Compound, System, Theory, Remark, Harmonic vibrational frequency of the band's lowest mode [1/cm], Harmonic vibrational frequency of the band's highest mode [1/cm], Harmonic infrared absorption frequency for surface-normal polarisation [1/cm], ν̃_harm for in-plane polarised light [1/cm]
α-cristobalite SiO2(101) surface with 4.9 single silanol groups per nm², "band of the antisymmetric deformation of CH3 bonded to Si (6 modes per cell) at the reacting site before the step O-SiMe3* + ZnEt2 → O-ZnEt* + SiMe3Et (earlier: SiMe3(NMe2) binds at O-H and loses NMe2 as HNMe2), 1.6 nm² supercell", r2SCAN+rVV10, such values missed their lab check in r2SCAN+rVV10, 1434, 1465, 1460, 1449